First-principles data

Crystal & Case & Functional & Remark & Mass-weighted displacement ΔQ between the charge states (+1/0) [amu^½ Å] & Largest displacement of an atom between the charge states (+1/0) [Å] \\
\hline
α-quartz silicon(IV) oxide & pair made of C at the O position and As at the Si position, total magnetic moment 0 μB for q = +1 and 1 μB for q = 0 & DFT (r2SCAN) & it has rearranged away from the named sites; the same atoms are lower as another defect & 2.51 & 0.29 \\
cuprite red copper oxide & interstitial H, μ$_{tot}$(q = +1) = 0 μB, μ$_{tot}$(q = 0) = 1 μB, q = +1 in a metastable atomic configuration & DFT (r2SCAN) & - & 1.41 & 0.05 \\